DFT results

Calculations on TlCdMnCl5 [C2/c] with r2SCAN+U+rVV10 shifted to the HSE06 gap yield an optical absorption edge at 1 μm⁻¹ (direct transitions only) of 4.69 eV, a calculated absorption onset relative to the band gap of 0.09 eV, an optical absorption edge at 10 μm⁻¹ (direct transitions only) of 5.34 eV, a linear absorption coefficient (direct transitions, 589 nm) of 0.00 per μm and a maximum theoretical PV efficiency for a 0.5-micrometer-thick absorber (direct absorption only) of 0.0 %.